* tetragonal H2LiN, -1.5% isotropic strain within the (110) plane: r2SCAN meta-GGA E(ε) − E(0) 0.740 meV/atom, ⟨σ_∥⟩ (tension positive) -1.020 GPa